[DD-PBE0 on HSE06 geometries] HfZrO4 (HZO) (Pc), strontium–nitrogen defect pair (SrHf–NO), polar orthorhombic phase, Hf and Zr in alternate (001) planes, charge 0, spin 1/2, on the O site with 2 Hf and 1 Zr at a mean 2.11 Å, about C1 symmetry, nucleus: N with 1 O at 1.38 Å, 1 Hf at 2.17 Å, 1 Zr at 2.19 Å and 1 Sr at 2.70 Å, part of the defect and with the most spin: isotropic ¹⁴N hyperfine coupling a = 25.9 MHz, axial ¹⁴N hyperfine coupling b (A∥ = a + 2b) = 38.8 MHz, quadrupole coupling eQVzz/h of ¹⁴N = -6.58 MHz, net spin on the atom (in its Voronoi cell) = 0.738 electrons
[PBEsol on HSE06 geometries] GaN (gallium(III) nitride), nitrogen–scandium defect pair (N_i–Sc_Ga), charge +1, spin 1, about Cs symmetry, nucleus: N with 1 N at 1.26 Å, 1 Ga at 1.93 Å and 1 Sc at 2.12 Å, part of the defect and with the most spin: isotropic ¹⁴N hyperfine coupling a = 6.36 MHz, axial ¹⁴N hyperfine coupling b (A∥ = a + 2b) = -10.4 MHz, quadrupole coupling eQVzz/h of ¹⁴N = -0.54 MHz, net spin on the atom (in its Voronoi cell) = 0.780 electrons
[DD-PBE0 on HSE06 geometries] beta-silicon nitride, silver at an interstitial site (Ag_i), charge -2, spin 1/2, about Cs symmetry, nucleus: N with 4 Si at 1.75 to 1.93 Å, 1.92 Å from the atom with the most spin (remark: this charge is never the stable one): isotropic ¹⁴N hyperfine coupling a = 7.08 MHz, axial ¹⁴N hyperfine coupling b (A∥ = a + 2b) = 4.41 MHz, quadrupole coupling eQVzz/h of ¹⁴N = -1.15 MHz, net spin on the atom (in its Voronoi cell) = 0.086 electrons
[DD-PBE0 on HSE06 geometries] wurtzite AlN (P63mc), Mn on Al's site, charge 0, spin 2, about C3v symmetry, nucleus: N with 3 Al at 1.86 to 1.89 Å and 1 Mn at 1.99 Å, 1.99 Å from the atom with the most spin, mean of 3 alike: isotropic ¹⁴N hyperfine coupling a = 1.75 MHz, axial ¹⁴N hyperfine coupling b (A∥ = a + 2b) = -0.68 MHz, quadrupole coupling eQVzz/h of ¹⁴N = 0.60 MHz, net spin on the atom (in its Voronoi cell) = 0.064 electrons